Computed values

Q: What does HSE06 give for gallium replacing indium neighboring a missing oxygen atom in bixbyite In<sub>2</sub>O<sub>3</sub>?
A: The association energy for Fermi level at the host's own trapped hole's level (isolated defects minus complex) is 0.37 eV, the association energy for Fermi energy at mid-gap (isolated defects minus complex) is 0.50 eV, the association energy for Fermi energy at the conduction band edge (isolated defects minus complex) is 0.41 eV and the association energy for neutral pair from neutral constituents (isolated defects minus complex) is 0.41 eV.

Task: estimate the r²SCAN+U result for a random solid solution of BaMo<sub>0.7</sub>Zr<sub>0.3</sub>(PO<sub>4</sub>)<sub>2</sub> [P-1].
Answer: average Mo–O nearest-neighbor distance 2.03 Å and average Zr–O nearest-neighbor distance 2.08 Å

Task: estimate the r2SCAN result for the (0001) surface of MnRhAs [P-62m] (ending in Mn3As over Rh3As2).
Answer: work function Φ 3.86 eV

Q: What does r2SCAN give for a self-localized hole in Lu<sub>2</sub>Ti<sub>4</sub>O<sub>11</sub> [C2/c]?
A: The polaron stabilization energy is 0.67 eV, the level energy relative to the VBM (E − E<sub>VBM</sub>) is 1.79 eV, the lattice distortion energy is 1.12 eV and the migration barrier is 0.25 eV.

Task: estimate the r2SCAN result for the (101) surface of Ni3Ge [I4/mmm] (ending in half a plane of Ni over Ni and Ge).
Answer: isotropic surface stress f (tensile positive) 1.7 N/m

Q: What does r2SCAN give for a Ni<sub>2</sub>MnGa(101) slab [I4/mmm] (Ni termination above Ga)?
A: The work function Φ is 4.30 eV.

Q: What does r²SCAN with HSE06 band edges give for a missing fluorine atom in SrCF [C2/m]?
A: The (0/+) thermodynamic transition level above the valence band edge is 3.92 eV and the (0/+) thermodynamic transition level below the conduction band edge is 1.10 eV.

Q: What does r2SCAN give for a MgCr<sub>3</sub>(SO<sub>4</sub>)<sub>6</sub>(10-11) slab [R3] (S termination above 2 O and, on the other side, O termination above Cr)?
A: The averaged surface energy E<sub>surf</sub> is 0.80 J m⁻² and the mean tensile surface stress averaged over in-plane directions is 0.4 N/m.